| Crystal | Case | Theory | Mean Bader charge on 3 As atoms at 3.2 Å from the defect centre [e] | Mean Bader charge on 3 Ga atoms at 3.3 Å from the defect centre [e] | Mean Bader charge on 2 Ga atoms at 4.2 Å from the defect centre [e] | Mean Bader charge on 3 Ga atoms at 5.0 Å from the defect centre [e] | Mean Bader charge on 3 As atoms at 5.2 Å from the defect centre [e] |
|---|---|---|---|---|---|---|---|
| cubic GaAs | complex of Mg at the Ga position and Te at the As position, in the q = 0 charge state | DFT-r2SCAN | -0.95 | 0.65 | 0.67 | 0.67 | -0.66 |